Computed values

Formula; Symmetry; System; Method; Remark; Result
LaNi2Pt; R-3m; -; r²SCAN; -; "EFG tensor eigenvalue V_zz for Pt 31.0 ×10²¹ V/m²; asymmetry parameter η of the Pt EFG tensor 0.00"
monoclinic TiCu2Te3; C2/m, monoclinic; Co_{Cu} center, 4i site at (0.05, 0, 0.15), under the growth conditions most favorable for the defect; r2SCAN with HSE06 band edges; -; formation energy (charge -2, Fermi level at VBM) 1.39 eV
Au(111) on B-ended VB2(0001) (aluminium diboride structure); -; -; r2SCAN+rVV10; the work of adhesion missed its lab check; equilibrium contact angle 32 degrees
Hf2N2S; Immm; interstitial N; r2SCAN with HSE06 band edges; -; (-/3-) charge transition level below the CBM 0.41 eV
orthorhombic PbB5O7F3; Cmc2_1, orthorhombic; absolute temperature 300 K; r²SCAN; -; "lattice thermal conductivity along the a axis 1.8 W/m-K; κ_lat (b axis) 0.66 W/m-K; lattice part of the thermal conductivity along c 1.8 W/m-K"
zircon-type ZrSiO4; -; F_{O}-F_{O} complex; r²SCAN; "the host may rearrange around F_O–F_O(-1); the host may rearrange around F_O(-1)"; pairing energy (F_{O} (q = -1) + F_{O} (q = 0) -> (F_{O}-F_{O}) (q = -1), > 0 is attractive) 0.77 eV
monoclinic NpTe2Br2; C2/m, monoclinic; -; r2SCAN+rVV10 shifted to the HSE06 gap; -; direct contribution to the absorption coefficient at 589 nm 22 per μm
monoclinic ZnRhMn; Cm, monoclinic; -; r2SCAN + spin-orbit coupling; -; "MAE/V 0.59 MJ/m³; magneto-crystalline anisotropy energy E_MCA 0.15 meV per magnetic atom"
wurtzite CdSe; P6_3mc, hexagonal; O_{Se} center, defect formation energy minimized over growth conditions; r2SCAN+rVV10 with HSE06 band edges; -; energy of defect formation with the Fermi level at the gap centre 0.79 eV
cubic AlLi3N2; Ia-3, cubic; C_{N} center, Wyckoff 24d, x = 0.22, y = 0, z = 0.25; r2SCAN with HSE06 band edges; -; E_ZPL (electron capture, initial charge 0) 2.08 eV
cubic CaBa2AsO6; Fm-3m, cubic; -; HSE; -; largest unsigned sphere-projected magnetic moment among oxygen sites 0.17 Bohr magnetons
tetragonal Fe2LaSr2O7; I4/mmm, tetragonal; -; r²SCAN; -; Curie–Weiss temperature 365 K
monoclinic BaSeO4; P2_1/c, monoclinic; absolute temperature 300 K; r²SCAN; -; "four-phonon share of heat-carrying phonon scattering in per cent 11; coherence contribution to lattice thermal conductivity in percent 17"
hexagonal AuTi4C2S; P-6m2, hexagonal; 197Au Mössbauer spectroscopy; r²SCAN; -; "nuclear quadrupole splitting of Au -3.20 mm/s; EFG tensor eigenvalue V_zz for Au -30.1 ×10²¹ V/m²; asymmetry parameter η of the Au EFG tensor 0.00"
tetragonal AuNi9Fe2; P4/mmm, tetragonal; 197Au Mössbauer spectroscopy; r²SCAN; -; nuclear quadrupole splitting of Au 0.02 mm/s
SnV6O12; R-3; -; HSE; -; largest unsigned sphere-projected magnetic moment among vanadium sites 1.60 Bohr magnetons
monoclinic HfO2; -; Na_{Hf} center, defect formation energy minimized over growth conditions; r2SCAN with HSE06 band edges; -; "formation energy (charge -1, Fermi level at VBM) 6.08 eV; formation energy (charge -2, Fermi level at VBM) 7.37 eV; formation energy (charge -3, Fermi level at VBM) 8.99 eV"
NiAuF; Cmc21; 197Au Mössbauer spectrum; r²SCAN; -; "nuclear quadrupole splitting of Au 3.73 mm/s; EFG tensor eigenvalue V_zz for Au 34.1 ×10²¹ V/m²; asymmetry parameter η of the Au EFG tensor 0.45"
monoclinic ZrK2Ge2O7; C2/c, monoclinic; Nb_{Zr} center, defect formation energy minimized over growth conditions; r2SCAN with HSE06 band edges; -; energy of defect formation with the Fermi level at the gap centre -0.16 eV
monoclinic NaIrS2O8; C2/m, monoclinic; -; r²SCAN; -; "magnitude of e²qQ/h at the Ir site 96.6 MHz; highest ν_NQR(Ir) 49.9 MHz"
cubic BaF2; Fm-3m; Na on Ba's site, in the growth that favours it most; r2SCAN with HSE06 band edges; further charges may be stable; formation energy (charge 0, Fermi level at VBM) 0.99 eV
orthorhombic Co2Zr2Si; Cmmm, orthorhombic; -; r2SCAN + spin-orbit coupling; -; "zirconium orbital moment m_orb for S ∥ c -0.007 Bohr magnetons; orbital magnetic moment of zirconium with spins along the b axis -0.008 Bohr magnetons"
tetragonal RuSmGe; P4/nmm, tetragonal; -; r²SCAN; -; "position of the lowest plasmon resonance 15.42 eV; width of the energy range where the principal components of Re ε differ in sign 0.00 eV"
triclinic IrPb2Br8; P-1, triclinic; -; r2SCAN+rVV10 shifted to the HSE06 gap; -; direct contribution to the absorption coefficient at 589 nm 5.5 per μm